Formula  Symmetry  System  Functional  Remark  Result  lab value
Ga7As2P2Sb3  P1  -  PET-OMAD-S (machine-learned potential)  -  shear modulus (Hill average) 35.18 GPa; Young's modulus (Hill average) 88.32 GPa; highest zone-centre vibration of the computed cell 343.6 cm⁻¹; energy of mixing from Ga7As4Sb3 and Ga7P4Sb3 in the R3 structure 0.828 meV/atom; Poisson's ratio (Hill average) 0.255; Vickers hardness (empirical estimate) 5.312 GPa  -
MgMn₆Sn₆  P6/mmm, no. 191  -  PET-OMat-S (machine-learned potential)  -  energy of formation -0.03 eV/atom  -
Rh₂P (dirhodium phosphide)  Fm3̄m, no. 225  (111) face, 12.7 Å film  PBEsol  -  surface energy 1.85 J/m2  -
Ga₂TeSe  R3m, no. 160  freestanding sheet, 2 layers  r2SCAN+D4  doubtful  electron affinity 3.66 eV  -
MgPb3I8  P2/m  -  revPBE+D3(BJ)  -  calculated smallest direct gap 2.669 eV  -
YTeCl  P6₃mc, no. 186  (112̄0) face, 8.5 Å film  HSE06@PBE  -  calculated smallest direct gap 2.937 eV  -
rock-salt AgCl  Fm-3m  (001) surface, 16.8 Å film  HSE06@PBE  -  electron affinity 4.23 eV  AgCl (Fm-3m): electron affinity 3 eV
Ni₂GaSb  Pmn2₁, no. 31  (100) face, 3.7 Å film  PBEsol  -  density of states within about 0.2 eV of the Fermi level 0.705 states/eV per atom  -